r2SCAN+rVV10 gives Rb$_{4}$BiNp$_{3}$S$_{8}$ (R$\bar{3}$m, No. 166) an electron DOS effective mass of 0.70 m₀, an electron effective density of states (Nc) at 300 K of 1.5e+19 per cm³, an E(next same-spin CB) − E(lowest CB) of 0.00 eV, an opposite-spin CB edge relative to the overall CB minimum of 0.24 eV, a m$_{h}$ of 1.7 m₀ and a hole DOS mass m$_{dh}$ of 2.4 m₀.
r²SCAN gives ZrZn$_{2}$Al (P4/mmm, No. 123) (remark: metallic, and in good metals electrons carry most of the heat) a bulk-to-shear modulus ratio of 1.42, a speed of sound (longitudinal) of 5.83 km s⁻¹, a transverse speed of sound of 3.52 km s⁻¹, an average elastic wave velocity v$_{m}$ of 3.89 km s⁻¹, a θ$_{D}$ of 455 K and a minimum lattice thermal conductivity κ$_{min}$ of 1.1 W/(m·K).
r2SCAN shifted to the HSE06 gap predicts that Ca$_{2}$Si$_{5}$N$_{8}$ (P2$_{1}$, No. 4) has an E$_{onset}$ (direct absorption, α = 1/μm) of 4.89 eV, a calculated absorption threshold measured from the band-gap energy of 0.34 eV, an E$_{onset}$ (direct absorption, α = 10/μm) of 5.49 eV, an α$_{direct}$ at λ = 589 nm of 0.00 per μm and an ideal solar cell efficiency for a 0.5 μm thick absorber with direct absorption only of 0.0 %.
HSE06 predicts that Li$_{4}$UTi$_{3}$S$_{8}$ (R$\bar{3}$m, No. 166) has a calculated E$_{g}$ of 0.17 eV.
r²SCAN predicts that Mg2Ir2P (P4/mbm) has a ⟨q$_{Bader}$⟩(Mg) of 1.61 e, a ⟨q$_{Bader}$⟩(Ir) of -1.48 e and a ⟨q$_{Bader}$⟩(P) of -0.25 e.
r2SCAN+rVV10 gives K2CdSb(SH)S3 (P-1) a second-order elastic constant C$_{45}$ of -0.2 GPa, a second-order elastic constant C$_{46}$ of -0.2 GPa and a second-order elastic constant C$_{56}$ of 0.1 GPa.
r²SCAN gives Fe$_{2}$Pd$_{2}$Pt$_{5}$ (C2/m, No. 12) a net magnetic moment μ of 1.01 μB/atom.
r2SCAN+U+rVV10 predicts that TlBaMnCl5 (C2/c) has a shortest Mn–Cl bond length of 2.37 Å, a shortest Ba–Cl bond length of 2.95 Å and a shortest Tl–Cl bond length of 2.99 Å.
r2SCAN+rVV10 predicts that V4MoSe10 (R3m) has a 3d orbital population per V atom (occupied states) of 3.8, a DOS-weighted average of E − E$_{VBM}$ over occupied V 3d states of -2.39 eV, a 4d orbital population per Mo atom (occupied states) of 5.2, a DOS-weighted average of E − E$_{VBM}$ over occupied Mo 4d states of -2.85 eV, a 4p orbital population per Se atom (occupied states) of 4.3 and a DOS-weighted average of E − E$_{VBM}$ over occupied Se 4p states of -3.27 eV.
r2SCAN+U predicts that FeInF3 (I4/mcm) has a calculated E$_{g}$ of 2.30 eV.
r2SCAN+rVV10 gives Sr$_{2}$PdAuSb$_{2}$ (P$\bar{6}$m2, No. 187) a density of states at the Fermi energy including spin-orbit interaction of 0.23 per eV per atom.
r²SCAN predicts that L21 Ni$_{2}$CuSb has an imaginary dielectric function ε$_{2}$ (interband only) at 3 eV of 11 and an imaginary dielectric function ε$_{2}$ (interband only) at 5 eV of 9.5.